The Liᵢ-C_Si associate in quartz (SiO₂) (P3₂21) (charge -1, C1 symmetry, atom: the defect's C, with 2 O as neighbours) was studied in DFT-r2SCAN, where its bond angle θ(O-C-O) equals 105 degrees.